Computed values

Al3Sc (L12, Cu3Au structure type), Σ5 (310)[001] symmetric tilt GB, Ta on Al site, lowest-energy site, one solute atom per 1.06 nm² by DFT (r2SCAN) -> shortest Ta–Al interatomic distance involving the solute 2.63 angstrom, shortest Ta–Sc interatomic distance involving the solute 3.09 angstrom, Bader charge of the tantalum solute -1.65 e, Voronoi volume of the Ta solute 16.5 Å^3
cuprite (dicopper oxide), point defect H_i, total spin moment of 0 μB in the +1 charge state and 1 μB in the 0 charge state, with a metastable structure in the 0 charge state by hybrid DFT (HSE06) (remark: from an extrapolated curve; such values missed their lab check) -> Franck–Condon energy EFC in final charge state 0, from the ground-state geometry of initial charge state +1 0.76 eV
α-cristobalite SiO2(101) surface with 4.9 single silanol groups per nm², band of the bend of OH bonded to Si (the higher in wavenumber of 2 such; one mode per cell) at the reacting site after the step B-O-H* + HfCl4 → B-O-HfCl3* + HCl (earlier: BCl3 binds at O-H and loses Cl as HCl, then H2O replaces the grafted group's Cl with OH, releasing HCl (twice)), 1.6 nm² supercell by DFT (PBEsol) (remark: not checked against measurements; the product may have lower forms) -> IR band intensity per simulation cell (electric field along the surface normal) 15 km/mol
bare monoclinic ZrO2(001) substrate, ordered monolayer of the carboxylic acid C5H10O2 (R-COOH → RCOO* + H*, R = butyl, H* on a surface anion), molecules packed at 2.48 per nm², 2 to a cell by rev-vdW-DF2 (remark: this kind of calculation missed its lab check; such changes were mostly too negative; the surface may rebuild to a lower form; includes a rearrangement of the surface) -> surface-dipole contribution to the work function change on coating (vacuum-level step, no band bending) -1.49 eV
a-In–Ga–Zn–O with cation ratio In:Ga:Zn = 1:3:2, Zn atom (bonded to 4 O; 2.75 Å from the defect) at interstitial H (charge -1; as a hydroxyl; nearest metals Ga at 2.4 Å, Ga at 2.7 Å, Ga at 2.7 Å, Zn at 2.7 Å and Zn at 2.7 Å) by LAK on r²SCAN geometries (remark: such values missed their lab check; a learned potential made the glass; metals trap two of the electrons, and in HSE06 such forms are almost never as stable as charge +1; includes a lasting rearrangement of the glass) -> C_Q (e²qQ/h) of ⁶⁷Zn 15.5 MHz
amorphous Ga2O3, O atom (bonded to 3 Ga at 1.84 to 1.87 Å), defect-free, quenched sample 6 by r²SCAN with semicore states (remark: such values missed their lab check; a learned potential made the glass) -> electric quadrupole coupling constant C_Q of the O-17 nucleus 5.04 MHz
m-hafnium dioxide, Sn_Hf–Ta_Hf, charge 0, spin 1/2, about C1 symmetry, nucleus: O with 2 Hf at 2.02 to 2.10 Å and 1 Sn at 2.08 Å, 2.08 Å from the atom with the most spin by DD-PBE0 on HSE06 geometries (remark: this charge is never the stable one) -> ¹⁷O A_iso -67.1 MHz, uniaxial hyperfine constant b of the oxygen-17 nucleus (A∥ = a + 2b) -9.44 MHz, ¹⁷O CQ -2.96 MHz, net unpaired spin inside the atomic Voronoi polyhedron 0.062 electrons
amorphous In2O3, In atom (bonded to 5 O at 2.06 to 2.25 Å), defect-free, quenched sample 5 by LAK on r²SCAN geometries (remark: such values missed their lab check, which had only other elements; a learned potential made the glass) -> ¹¹⁵In quadrupolar coupling constant C_Q 242 MHz
a Ge dangling bond (backed by two Si and one Ge) near the interface of SiO2 on relaxed Si0.5Ge0.5(001), 0.5 Å into the Si0.5Ge0.5 from interface 2, total charge 0, reaction: Ge-H + H2O → Ge-OH + H2 by RPBE + transition-state theory with a kT/h prefactor (remark: one path at one site in one model; the products have a lower arrangement; not checked against measurements) -> log10 kr (s⁻¹, ZPE-corrected, T = 125 °C) 1.2, log10 kr (s⁻¹, ZPE-corrected, T = 400 °C) 6.2
pristine NiAl(110), ordered monolayer of the carboxylic acid C13H26O2 (R-COOH → RCOO* + ½ H2, R = dodecyl), molecules packed at 4.33 per nm², 1 to a cell by optB88-vdW on rev-vdW-DF2 geometries (remark: this kind of calculation missed its lab check; such changes were mostly too negative; noisy by about 0.05 eV) -> work function shift ΔΦ on coating -1.79 eV
the reaction WBr5* → WBr4* + Br* on Si-terminated tetragonal WSi2(112) precovered with 7.2 H per nm², 1.24 nm² cell by RPBE//rev-vdW-DF2 (remark: the layer rearranges into a higher form than its reference, and a lower one may exist; the top lies below the separated reactants or products) -> transition-state energy relative to that on the clean surface, both referenced to the gas phase 1.89 eV
the gas-phase oxygen transfer RuH2(PF3)3 + N2O → RuH2(O)(PF3)3 + N2 by PBE0-D3(BJ)//ωB97X-D3(BJ) (remark: the same calculation in ωB97M-V missed its lab check on transition metals' reaction enthalpies; a species has a lower, rearranged form; a species is a high-lying triplet, not what would really form) -> enthalpy change of the reaction at 298 K -27.1 kJ/mol
Si(100)-(2×1) saturated with coadsorbed NH2 and H (one of each per dimer, NH2 in a same-side arrangement along the row), etch step (*Si)2(*SiH)Si(NH2) + HCl(g) → (*Si)2SiCl(NH2) + *SiH2 (HCl breaking the Si-Si dimer bond), 1.18 nm² supercell by HSE06-D3(BJ)//r²SCAN+rVV10 with a ωB97M-V cluster correction (remark: r2SCAN+rVV10 missed its lab check on barriers; a higher saddle may lie on the way; a proton is already shared or passed in the adsorbed state) -> reaction barrier measured from the adsorbed initial state 1.68 eV
oxygen vacancy near the a-ZrO2/a-SiO2 interface, distance to interface 2 = 4.1 Å, in a-SiO2, Si coordination number 2 by hybrid DFT (HSE06) (remark: one site in one model; this method missed its lab check) -> isotropic part of the 29Si hyperfine tensor at the atom with the largest spin, charge state +1 -1046.8 MHz
Zr at the coincidence interface of Cu(001) with TiN(001), one solute atom per 0.83 nm², matched at 13:9 surface cells, rotated by 33.7°, TiN strained by 1.5% and 1.5% by RPBE (remark: the same calculation in r2SCAN missed its lab check; an idealized interface, with no sites tried inside the TiN) -> Rice-Wang ΔW_sep per solute, solute retained on the cleaved TiN surface (< 0 embrittling) 3.35 eV
a-In–Ga–Zn–O with cation ratio In:Ga:Zn = 2:1:3, O atom (bonded to 3 In and 1 Zn; 3.56 Å from the defect) at an O vacancy holding one H (charge +1; as H on metal; the missing O was bonded to 2 In and 2 Zn; nearest metals Zn at 2.0 Å, In at 2.3 Å, In at 2.3 Å, Zn at 3.0 Å and Zn at 3.1 Å) by HSE06 on r²SCAN geometries (remark: such values missed their lab check; a learned potential made the glass) -> electric quadrupole coupling constant C_Q of the O-17 nucleus 3.73 MHz
SiGe (F-43m) with Be on 1.56% of the Si sites (3.7×10²⁰ cm⁻³), ordered alloy, periodic array of neutral dopants, at the undoped r2SCAN lattice, site symmetry -43m by DFT (r2SCAN) (remark: not checked against measurements) -> mean bond distance between the beryllium atom and its first neighbours 2.254 angstrom, displacement Δr of Be relative to the host lattice site 0.00 angstrom, ⟨dNN⟩ of the replaced atom in the pure host 2.402 angstrom
Ar segregant at the Σ3 (111)[1-10] STGB in bcc Mo, minimum-energy interstitial configuration, one solute per 0.69 nm² by DFT (r2SCAN) (remark: this method missed its lab check) -> impurity segregation energy with respect to the substitutional position in bulk Mo (negative = attractive) -0.75 eV
amorphous InGaZnO4, O atom (bonded to 1 In, 1 Ga and 1 Zn; to 1 In, 1 Ga and 2 Zn without the defect; 3.83 Å from the defect) at interstitial H (charge +1; as a hydroxyl; nearest metals Ga at 2.5 Å, Ga at 2.5 Å, In at 2.8 Å, In at 2.8 Å and Ga at 3.2 Å) by LAK on r²SCAN geometries (remark: such values missed their lab check; a learned potential made the glass; includes a lasting rearrangement of the glass) -> electric quadrupole coupling constant C_Q of the O-17 nucleus 4.24 MHz
reaction Ru(cod)(CO)3* → Ru(cod)(CO)2* + CO* on Ru(0001) precovered with 7.5 O per nm², 1.59 nm² cell, cod: 1,5-cyclooctadiene by rev-vdW-DF2 (remark: the barrier may be far too high, as the path may not begin at the reactant's lowest pose) -> TS Ru···C distance (bond cleavage) 2.46 angstrom, magnitude of the TS imaginary frequency with the slab atoms held fixed 72 cm⁻¹, net Bader charge on the adsorbate in the activated complex -0.47 e, zero-point energy correction to the forward activation energy 0.00 eV
O diffusion along the coincident-site Ru(0001)/TiN(111) heterointerface (Ti-terminated TiN), 16:13 heterointerface supercell, azimuthal angle 13.9°, misfit strain of 0.3% and 0.3% accommodated in TiN by DFT (PBEsol) (remark: the same calculation in r2SCAN missed its lab check; an idealized interface) -> Q = E_f + Em along [2-1-10] (E_f = 0 if no defect must form) 1.78 eV, Q = E_f + Em along [01-10] (E_f = 0 if no defect must form) 1.78 eV, change in diffusion activation energy from bulk to boundary (direction of lowest activation energy) 0.74 eV, minimum Qgb plus segregation energy, relative to lattice diffusion -2.99 eV
cubic Al3InP4 (#215), point defect La_In, ordered alloy by DFT (r2SCAN) -> unpaired electron count at charge +1 1, unpaired electron count at charge 0 0.0
otherwise adsorbate-free InN(10-10) surface, reaction In(CH3)3(g) + NH2* → NH(In(CH3)2)* + CH4(g) (exchange with a surface group; the two bonds swap partners) at a surface In atom, H* on an N next to the site, 1.61 nm² cell by HSE06-D3(BJ)//r²SCAN+rVV10 (remark: not checked against measurements; other bonds change too; the surface rearranged as it relaxed) -> activation energy from the start of the reaction path 1.78 eV, ΔE‡ measured from the infinitely separated reactants -0.70 eV, reverse barrier from the adsorbed products 1.50 eV
clean Pt(111), C atom (in C2H6Si; bonded to 3 H and Si; one of 2 alike) of the adsorbed product of the step SiMe3* → SiMe2* + Me* (earlier: SiMe3(NMe2) dissociates at its bond to NMe2), coverage = 0.94/nm2 by RPBE ΔSCF on r²SCAN+rVV10 geometries (remark: its lab check passed, but had no case like this; the program warned about the relaxation's electronic state; the product may have lower forms) -> C 1s BE (vs. EF, one-point calibration to experiment) 283.53 eV
alpha-aluminium oxide, point defect Tc_Al, total spin moment of 3 μB in the +1 charge state and 2 μB in the 0 charge state by DD-r²SCAN (remark: such values missed their lab check) -> Franck–Condon energy EFC in final charge state +1, from the ground-state geometry of initial charge state 0 1.12 eV, Huang–Rhys factor for lattice relaxation after the charge-state change 0 → +1, evaluated in charge state +1 12, effective phonon energy ħΩ in charge state +1, along the +1/0 configuration coordinate 84 meV, Franck–Condon energy EFC in final charge state 0, from the ground-state geometry of initial charge state +1 1.12 eV, Huang–Rhys factor for lattice relaxation after the charge-state change +1 → 0, evaluated in charge state 0 12, effective phonon energy ħΩ in charge state 0, along the +1/0 configuration coordinate 83 meV
cubic metallic rhodium (Rh) (#225), Cu randomly substituted for Rh, 2.9 defects per 100 lattice sites by r²SCAN on PBEsol geometries -> approximate Rh share of the projected DOS at the Fermi level 98 %, approximate Cu share of the projected DOS at the Fermi level 2 %
hafnium zirconate (HfZrO4) (#7), C_O–F_O, polar orthorhombic phase, Hf and Zr in alternate (001) planes, charge -2, spin 1/2, on the O site with 1 Hf and 2 Zr at a mean 2.11 Å and the O site with 2 Hf and 2 Zr at a mean 2.19 Å, about C1 symmetry, nucleus: Hf with 7 O at 2.05 to 2.26 Å, 3.23 Å from the atom with the most spin by hybrid DFT (HSE06) (remark: hardly checked against measurements for such a metal; the isotropic part lacks core polarization) -> principal component of A(¹⁷⁷Hf) with the smallest absolute value -2.77 MHz, principal component of A(¹⁷⁷Hf) with the second-largest magnitude -10.4 MHz, largest-magnitude principal value of the ¹⁷⁷Hf hyperfine tensor -12.2 MHz
β-Si3N4(0001) with surface group densities of 6.0 nm⁻² for NH2 and 6.0 nm⁻² for NH, etch step (*N)2(*NH)Si(CH3) + HF(g) + H2O(g) → (*N)2SiF(CH3)···*NH2 + H2O(g) (HF adding across the Si-N back bond (to *NH), with H2O as the proton's relay), 1.50 nm² supercell by r²SCAN+rVV10 (remark: this method missed its lab check on barriers; a proton is already shared or passed in the adsorbed state) -> reaction barrier measured from the adsorbed initial state 1.35 eV
orthorhombic iridium monosilicide (IrSi) (#62), Al impurity, Δμi ≤ 0 and vacancy E_f ≥ 0 as the only bounds on the rich limits, no limits from other compounds by RPBE on r²SCAN geometries (remark: not checked against measurements) -> Ir-rich equilibrium activation enthalpy of interstitial diffusion, with its most stable site as the zero of energy 2.78 eV, Si-rich equilibrium activation enthalpy of interstitial diffusion, with its most stable site as the zero of energy 2.64 eV
B3-type ZnO:Ce with cation-site occupancies of 4.17% Ce and 4.17% compensating vacancies, fully relaxed, single Zn44Ce2O48 SQS by r²SCAN+rVV10 (remark: not checked against measurements) -> energy above the wurtzite phase 18.5 meV per formula unit
rutile stannic oxide, Ga_Sn–Zn_Sn, charge -2, spin 1/2, about Cs symmetry, nucleus: Zn with 6 O at 2.04 to 2.29 Å, part of the defect, 2.29 Å from the atom with the most spin by PBEsol on HSE06 geometries (remark: the isotropic part lacks core polarization) -> ⁶⁷Zn Fermi contact parameter a -7.26 MHz, ⁶⁷Zn anisotropic hyperfine constant b (A∥ = a + 2b) -0.15 MHz
a-In–Ga–Zn–O with cation ratio In:Ga:Zn = 5:1:6, H atom (neighbours Ga at 1.62 Å (which has 3 O), In at 2.13 Å (3 O); nearest O at 2.74 and 2.82 Å) at an O vacancy holding one H (charge 0; as H on metal; the missing O was bonded to 1 In, 1 Ga and 1 Zn; nearest metals Ga at 2.0 Å, In at 2.1 Å, Zn at 2.5 Å, Zn at 3.3 Å and Zn at 3.7 Å) by LAK on r²SCAN geometries (remark: a learned potential made the glass; it may ionize in a larger cell; this form is never the stable one in HSE06) -> integrated s spin density within the atom's PAW sphere 0.023 electrons